Y replacing Si in zincblende carborundum (charge +1, 2 unpaired electrons) was studied in r2SCAN + T-matrix (remark: not checked against measurements; the defect's scattering is probably a little low; a charged defect's resonance can depend on the cell's size; leaves out scattering by the defect's spin or reorientation), where its lowest resonance frequency in phonon scattering from the phase shifts, including broad resonances equals 2.8 THz.